Calculated properties

HfTiZr₄Ga₄ intermetallic (No. 83) | PET-OMat-S (machine-learned potential) | Voigt–Reuss–Hill shear modulus: 68.81 GPa | Young's modulus (Voigt–Reuss–Hill average): 171.1 GPa | highest Γ-point phonon frequency of the simulation cell: 260.7 cm-1 | alloy formation enthalpy from the P4/mbm parent compounds HfZr₂Ga₂ and TiZr₂Ga₂: 2.630 meV per atom | Poisson's ratio (Hill): 0.243 | v_L (polycrystal): 5.231 km s⁻¹
CaAg₂In intermetallic (No. 194) | SevenNet-l3i5 (machine-learned potential) | Voigt–Reuss–Hill shear modulus: 19.08 GPa | Young's modulus (Voigt–Reuss–Hill average): 50.86 GPa | elastic tensor component C11: 84.95 GPa | elastic tensor component C12: 49.65 GPa | elastic tensor component C13: 31.72 GPa | elastic tensor component C33: 68.54 GPa